Task: estimate the PBEsol ΔSCF on r²SCAN+rVV10 geometries result for a C atom (in C12H9Co2O6; bonded to C and 2 Co, and to Si of the surface) of reacted dicobalt hexacarbonyl tert-butylacetylene (split into C12H9Co2O6 (on N and Si) and H (on N)) on bare β-Si3N4(0001) (coverage 0.67 per nm²) (remark: its lab check passed, but had no case like this; the surface is metastable, as it has a lower form; other products may be lower).
Answer: core-level C 1s binding energy (from the vacuum level of the adsorbate-free surface, calibrated to one measured line) 289.13 eV

Task: estimate the RPBE ΔSCF on r²SCAN+rVV10 geometries result for a C atom (in CO; bonded to O, and to 3 Pt of the surface; one of 2 alike) of the adsorbed product of the step W(CO)5* → W(CO)4* + CO* (earlier: W(CO)6 dissociates at its bond to CO) on adsorbate-free Pt (111) facet (adsorption density 0.94 nm⁻²) (remark: its lab check passed, but had no case like this; the program warned about the relaxation's electronic state; the product may have lower forms).
Answer: core-level C 1s binding energy (from the Fermi level, calibrated to one measured line) 285.67 eV